{"compound": "La₂ZrSe₅", "space_group": "Pnma", "method": "r2SCAN+rVV10", "one-dimensional r.m.s. amplitude of vibration of lanthanum atoms at 298 K [angstrom]": 0.089, "one-dimensional r.m.s. amplitude of vibration of zirconium atoms at 298 K [angstrom]": 0.083, "one-dimensional r.m.s. amplitude of vibration of selenium atoms at 298 K [angstrom]": 0.090}
{"compound": "antiperovskite Ca3SnO", "space_group": "Pm-3m", "method": "r²SCAN", "one-dimensional r.m.s. amplitude of vibration of calcium atoms at 298 K [angstrom]": 0.095, "one-dimensional r.m.s. amplitude of vibration of tin atoms at 298 K [angstrom]": 0.085, "one-dimensional r.m.s. amplitude of vibration of oxygen atoms at 298 K [angstrom]": 0.084}
{"compound": "Al₂TiBr₈", "space_group": "Pnnm", "method": "r2SCAN+U+rVV10", "one-dimensional r.m.s. amplitude of vibration of aluminum atoms at 298 K [angstrom]": 0.151, "one-dimensional r.m.s. amplitude of vibration of titanium atoms at 298 K [angstrom]": 0.149, "one-dimensional r.m.s. amplitude of vibration of bromine atoms at 298 K [angstrom]": 0.168}
{"compound": "BaBi₂O₄", "space_group": "C2/m", "method": "r2SCAN+rVV10", "one-dimensional r.m.s. amplitude of vibration of barium atoms at 298 K [angstrom]": 0.108, "one-dimensional r.m.s. amplitude of vibration of bismuth atoms at 298 K [angstrom]": 0.100, "one-dimensional r.m.s. amplitude of vibration of oxygen atoms at 298 K [angstrom]": 0.124}
{"compound": "K₂B₂Se₇", "space_group": "C2/c", "method": "r2SCAN+rVV10", "one-dimensional r.m.s. amplitude of vibration of potassium atoms at 298 K [angstrom]": 0.170, "one-dimensional r.m.s. amplitude of vibration of boron atoms at 298 K [angstrom]": 0.127, "one-dimensional r.m.s. amplitude of vibration of selenium atoms at 298 K [angstrom]": 0.137}
{"compound": "stannite Cu₂BeSnS₄", "method": "r²SCAN", "one-dimensional r.m.s. amplitude of vibration of copper atoms at 298 K [angstrom]": 0.119, "one-dimensional r.m.s. amplitude of vibration of beryllium atoms at 298 K [angstrom]": 0.099, "one-dimensional r.m.s. amplitude of vibration of tin atoms at 298 K [angstrom]": 0.088, "one-dimensional r.m.s. amplitude of vibration of sulfur atoms at 298 K [angstrom]": 0.090}
{"compound": "In2(CN2)3", "space_group": "R-3c", "method": "r²SCAN", "one-dimensional r.m.s. amplitude of vibration of indium atoms at 298 K [angstrom]": 0.085, "one-dimensional r.m.s. amplitude of vibration of carbon atoms at 298 K [angstrom]": 0.095, "one-dimensional r.m.s. amplitude of vibration of nitrogen atoms at 298 K [angstrom]": 0.109}
{"compound": "BaMg₂O₃", "space_group": "Immm", "method": "r²SCAN", "one-dimensional r.m.s. amplitude of vibration of barium atoms at 298 K [angstrom]": 0.083, "one-dimensional r.m.s. amplitude of vibration of magnesium atoms at 298 K [angstrom]": 0.070, "one-dimensional r.m.s. amplitude of vibration of oxygen atoms at 298 K [angstrom]": 0.080}
{"compound": "phosphosiderite (FePO₄·2H₂O)", "method": "r2SCAN+U", "one-dimensional r.m.s. amplitude of vibration of iron atoms at 298 K [angstrom]": 0.077, "one-dimensional r.m.s. amplitude of vibration of hydrogen atoms at 298 K [angstrom]": 0.169, "one-dimensional r.m.s. amplitude of vibration of phosphorus atoms at 298 K [angstrom]": 0.072, "one-dimensional r.m.s. amplitude of vibration of oxygen atoms at 298 K [angstrom]": 0.107}
{"compound": "Co₂TiGa", "space_group": "Fm3̄m", "method": "r²SCAN", "one-dimensional r.m.s. amplitude of vibration of cobalt atoms at 298 K [angstrom]": 0.063, "one-dimensional r.m.s. amplitude of vibration of titanium atoms at 298 K [angstrom]": 0.059, "one-dimensional r.m.s. amplitude of vibration of gallium atoms at 298 K [angstrom]": 0.063}
{"compound": "Sr₂Mg₂Sb₃", "space_group": "C2/m", "method": "r2SCAN+rVV10", "one-dimensional r.m.s. amplitude of vibration of strontium atoms at 298 K [angstrom]": 0.110, "one-dimensional r.m.s. amplitude of vibration of magnesium atoms at 298 K [angstrom]": 0.112, "one-dimensional r.m.s. amplitude of vibration of antimony atoms at 298 K [angstrom]": 0.102}
{"compound": "Nd2O2(CN2)", "space_group": "P-3m1", "method": "r²SCAN", "one-dimensional r.m.s. amplitude of vibration of neodymium atoms at 298 K [angstrom]": 0.073, "one-dimensional r.m.s. amplitude of vibration of carbon atoms at 298 K [angstrom]": 0.089, "one-dimensional r.m.s. amplitude of vibration of oxygen atoms at 298 K [angstrom]": 0.084, "one-dimensional r.m.s. amplitude of vibration of nitrogen atoms at 298 K [angstrom]": 0.105}
{"compound": "Cs₃FeBr₅", "space_group": "I4/mcm", "method": "r2SCAN+U+rVV10", "one-dimensional r.m.s. amplitude of vibration of cesium atoms at 298 K [angstrom]": 0.175, "one-dimensional r.m.s. amplitude of vibration of iron atoms at 298 K [angstrom]": 0.162, "one-dimensional r.m.s. amplitude of vibration of bromine atoms at 298 K [angstrom]": 0.187}
{"compound": "Au₃NbTe₄", "space_group": "P4̄3m", "method": "r2SCAN+rVV10", "one-dimensional r.m.s. amplitude of vibration of gold atoms at 298 K [angstrom]": 0.140, "one-dimensional r.m.s. amplitude of vibration of niobium atoms at 298 K [angstrom]": 0.093, "one-dimensional r.m.s. amplitude of vibration of tellurium atoms at 298 K [angstrom]": 0.118}
{"compound": "Ca₂ZrWO₆", "space_group": "P2₁/c", "method": "r2SCAN+U", "one-dimensional r.m.s. amplitude of vibration of calcium atoms at 298 K [angstrom]": 0.085, "one-dimensional r.m.s. amplitude of vibration of zirconium atoms at 298 K [angstrom]": 0.058, "one-dimensional r.m.s. amplitude of vibration of tungsten atoms at 298 K [angstrom]": 0.053, "one-dimensional r.m.s. amplitude of vibration of oxygen atoms at 298 K [angstrom]": 0.084}
{"compound": "ScFe₆Ga₆", "space_group": "Immm", "method": "r²SCAN", "one-dimensional r.m.s. amplitude of vibration of scandium atoms at 298 K [angstrom]": 0.093, "one-dimensional r.m.s. amplitude of vibration of iron atoms at 298 K [angstrom]": 0.065, "one-dimensional r.m.s. amplitude of vibration of gallium atoms at 298 K [angstrom]": 0.081}
{"compound": "PdSe₆Br₂", "space_group": "P1̄", "method": "r2SCAN+rVV10", "one-dimensional r.m.s. amplitude of vibration of palladium atoms at 298 K [angstrom]": 0.133, "one-dimensional r.m.s. amplitude of vibration of selenium atoms at 298 K [angstrom]": 0.147, "one-dimensional r.m.s. amplitude of vibration of bromine atoms at 298 K [angstrom]": 0.158}
{"compound": "CaLu2O4", "space_group": "Cmcm", "method": "r²SCAN", "one-dimensional r.m.s. amplitude of vibration of calcium atoms at 298 K [angstrom]": 0.089, "one-dimensional r.m.s. amplitude of vibration of lutetium atoms at 298 K [angstrom]": 0.064, "one-dimensional r.m.s. amplitude of vibration of oxygen atoms at 298 K [angstrom]": 0.077}
{"compound": "W₂SeS₃", "space_group": "Pm", "method": "r2SCAN+rVV10", "one-dimensional r.m.s. amplitude of vibration of tungsten atoms at 298 K [angstrom]": 0.064, "one-dimensional r.m.s. amplitude of vibration of selenium atoms at 298 K [angstrom]": 0.073, "one-dimensional r.m.s. amplitude of vibration of sulfur atoms at 298 K [angstrom]": 0.074}
{"compound": "ZnNiF₆", "space_group": "R3̄", "method": "r2SCAN+U", "one-dimensional r.m.s. amplitude of vibration of zinc atoms at 298 K [angstrom]": 0.086, "one-dimensional r.m.s. amplitude of vibration of nickel atoms at 298 K [angstrom]": 0.074, "one-dimensional r.m.s. amplitude of vibration of fluorine atoms at 298 K [angstrom]": 0.105}
{"compound": "zircon-type TbVO₄", "method": "r²SCAN", "one-dimensional r.m.s. amplitude of vibration of terbium atoms at 298 K [angstrom]": 0.068, "one-dimensional r.m.s. amplitude of vibration of vanadium atoms at 298 K [angstrom]": 0.066, "one-dimensional r.m.s. amplitude of vibration of oxygen atoms at 298 K [angstrom]": 0.095}
{"compound": "ScIn(BO₃)₂", "space_group": "R3̄", "method": "r²SCAN", "one-dimensional r.m.s. amplitude of vibration of scandium atoms at 298 K [angstrom]": 0.065, "one-dimensional r.m.s. amplitude of vibration of indium atoms at 298 K [angstrom]": 0.063, "one-dimensional r.m.s. amplitude of vibration of boron atoms at 298 K [angstrom]": 0.068, "one-dimensional r.m.s. amplitude of vibration of oxygen atoms at 298 K [angstrom]": 0.076}
{"compound": "Ca₂Zn₂As₃", "space_group": "C2/m", "method": "r²SCAN", "one-dimensional r.m.s. amplitude of vibration of calcium atoms at 298 K [angstrom]": 0.102, "one-dimensional r.m.s. amplitude of vibration of zinc atoms at 298 K [angstrom]": 0.106, "one-dimensional r.m.s. amplitude of vibration of arsenic atoms at 298 K [angstrom]": 0.091}
{"compound": "CrMoSe₂S₂", "space_group": "P6̄m2", "method": "r2SCAN+rVV10", "one-dimensional r.m.s. amplitude of vibration of chromium atoms at 298 K [angstrom]": 0.081, "one-dimensional r.m.s. amplitude of vibration of molybdenum atoms at 298 K [angstrom]": 0.067, "one-dimensional r.m.s. amplitude of vibration of selenium atoms at 298 K [angstrom]": 0.086, "one-dimensional r.m.s. amplitude of vibration of sulfur atoms at 298 K [angstrom]": 0.078}
{"compound": "Ca2PtO4", "space_group": "Cmmm", "method": "r²SCAN", "one-dimensional r.m.s. amplitude of vibration of calcium atoms at 298 K [angstrom]": 0.081, "one-dimensional r.m.s. amplitude of vibration of platinum atoms at 298 K [angstrom]": 0.059, "one-dimensional r.m.s. amplitude of vibration of oxygen atoms at 298 K [angstrom]": 0.077}
{"compound": "CoTi₂O₂(PO₄)₂", "space_group": "P2₁/c", "method": "r2SCAN+U", "one-dimensional r.m.s. amplitude of vibration of cobalt atoms at 298 K [angstrom]": 0.076, "one-dimensional r.m.s. amplitude of vibration of titanium atoms at 298 K [angstrom]": 0.065, "one-dimensional r.m.s. amplitude of vibration of phosphorus atoms at 298 K [angstrom]": 0.063, "one-dimensional r.m.s. amplitude of vibration of oxygen atoms at 298 K [angstrom]": 0.088}
{"compound": "ZnTeO4", "space_group": "P2/c", "method": "r²SCAN", "one-dimensional r.m.s. amplitude of vibration of zinc atoms at 298 K [angstrom]": 0.083, "one-dimensional r.m.s. amplitude of vibration of tellurium atoms at 298 K [angstrom]": 0.057, "one-dimensional r.m.s. amplitude of vibration of oxygen atoms at 298 K [angstrom]": 0.077}
{"compound": "CsAg2I3", "space_group": "Pnma", "method": "r2SCAN+rVV10", "one-dimensional r.m.s. amplitude of vibration of cesium atoms at 298 K [angstrom]": 0.224, "one-dimensional r.m.s. amplitude of vibration of silver atoms at 298 K [angstrom]": 0.209, "one-dimensional r.m.s. amplitude of vibration of iodine atoms at 298 K [angstrom]": 0.201}
{"compound": "Li2VSiO5", "space_group": "P4/nmm", "method": "r2SCAN+U", "one-dimensional r.m.s. amplitude of vibration of lithium atoms at 298 K [angstrom]": 0.151, "one-dimensional r.m.s. amplitude of vibration of vanadium atoms at 298 K [angstrom]": 0.066, "one-dimensional r.m.s. amplitude of vibration of silicon atoms at 298 K [angstrom]": 0.063, "one-dimensional r.m.s. amplitude of vibration of oxygen atoms at 298 K [angstrom]": 0.092}
{"compound": "SmAg2In", "space_group": "Fm-3m", "method": "r²SCAN", "one-dimensional r.m.s. amplitude of vibration of samarium atoms at 298 K [angstrom]": 0.106, "one-dimensional r.m.s. amplitude of vibration of silver atoms at 298 K [angstrom]": 0.136, "one-dimensional r.m.s. amplitude of vibration of indium atoms at 298 K [angstrom]": 0.101}
{"compound": "GeAsP", "space_group": "P2₁", "method": "r2SCAN+rVV10", "one-dimensional r.m.s. amplitude of vibration of germanium atoms at 298 K [angstrom]": 0.105, "one-dimensional r.m.s. amplitude of vibration of arsenic atoms at 298 K [angstrom]": 0.106, "one-dimensional r.m.s. amplitude of vibration of phosphorus atoms at 298 K [angstrom]": 0.107}
{"compound": "CsSCN", "space_group": "Pnma", "method": "r2SCAN+rVV10", "one-dimensional r.m.s. amplitude of vibration of cesium atoms at 298 K [angstrom]": 0.186, "one-dimensional r.m.s. amplitude of vibration of carbon atoms at 298 K [angstrom]": 0.175, "one-dimensional r.m.s. amplitude of vibration of nitrogen atoms at 298 K [angstrom]": 0.203, "one-dimensional r.m.s. amplitude of vibration of sulfur atoms at 298 K [angstrom]": 0.203}